DFT results

PtSc2Li [Fm-3m]; r2SCAN+rVV10; density of states within about 0.2 eV of the Fermi level 0.744 states/eV per atom; mean Fermi velocity 2.268 10⁵ m/s